First-principles data

- InGaZnO4 in non-crystalline form, reaction Ga-O + NH3 → Ga-NH2 + H-O of one molecule with one Ga-O bond, unperturbed glass, typical 1.84 Å Ga–O bond, attacked Ga bonded to 4 O, the O that leaves bonded to 2 Ga and 1 Zn at 118° and 122° to the bond: r²SCAN+rVV10 (remark: a learned potential made the glass) QTAIM charge of the attacked Ga center 1.86 e, net atomic charge of the leaving O from Bader analysis -1.28 e